Simulation summary

Task: estimate the PBE result for an atomically thin sheet of MoSSe (+1% in-plane biaxial strain).
Answer: average distance from each atom to its closest neighbor 2.466 Å, thickness between the outermost atoms 3.212 Å, shortest center-to-vertex distance in the S coordination polyhedron 2.428 Å and first-shell S bond distance (max.) 2.428 Å

Q: What does PBEsol give for TiPdGe (P-62m, #189) (with the lattice vectors of TiCoGe)?
A: The average distance from each atom to its closest neighbor is 2.407 Å and the avg. NN distance at the Pd site (12 neighbors) is 2.654 Å.